{"formula": "barium copper hydride BaCuH", "sg": "P6₃/mmc", "case": "(101̄2) facet", "xc": "r2SCAN", "specific surface energy [J/m²]": 0.43}
{"formula": "lutetium silver sulfide LuAgS₂", "sg": "Pnma", "case": "(011) facet", "xc": "r2SCAN", "remark": "perhaps lowered by a distortion", "specific surface energy [J/m²]": 0.57}
{"formula": "BaZr5P6", "sg": "P-3m1", "case": "(10-10) surface", "xc": "r2SCAN", "specific surface energy [J/m²]": 0.96}
{"formula": "manganese tantalum oxide Mn₃Ta₇O₂₀", "sg": "Cmmm", "case": "neutral Va_O, O-rich conditions", "xc": "r2SCAN", "ΔE_f [eV]": 5.65}